Computed values

Cu$_{2}$Ta$_{4}$O$_{11}$ (space group C2/c) by derived from HSE06, and from the study of doping limits (r²SCAN, against HSE06's band edges) -> width of the Fermi-level window between the doping limits -0.11 eV
RbThSnP$_{3}$ (space group Cmcm) by r²SCAN+rVV10 -> density ρ 4.88 g/cc, energy relative to the most stable decomposition products 144 meV per atom, cohesive energy per atom 4.29 eV atom⁻¹
Hf$_{5}$Ir$_{2}$Cu$_{3}$AlSn$_{4}$ (space group P1) by r2SCAN -> density ρ 10.96 g/cc, energy relative to the most stable decomposition products 8 meV per atom, cohesive energy per atom 5.53 eV atom⁻¹
TiMn$_{6}$Al$_{5}$ (space group Immm) by r2SCAN -> theoretical band-gap energy 0.00 eV
GdBi$_{11}$O$_{12}$(SO$_{3}$)$_{6}$ (space group P1), (001)-oriented surface by r2SCAN (remark: may be polar) -> surface energy per unit area 0.47 J/m2
Cs$_{2}$Ir$_{2}$PtGe$_{3}$ (space group Cmcm) by PBEsol -> modulus of rigidity (G) 19 GPa, Young's modulus E 48 GPa
Bi$_{2}$ZnTiMoO$_{9}$ (space group Cm) by r²SCAN+rVV10 -> net spin moment 0.00 Bohr magnetons per atom
Mn$_{3}$B (space group Cmcm) by r2SCAN -> modulus of rigidity (G) 117 GPa, Young's modulus E 261 GPa